Calculated properties

orthorhombic perovskite InYO$_{3}$, -0.8% equibiaxial strain in (010) | DFT (r2SCAN) | energy relative to the unstrained structure: 1.327 meV per atom | ⟨σ$_{∥}$⟩ (tension positive): -2.067 GPa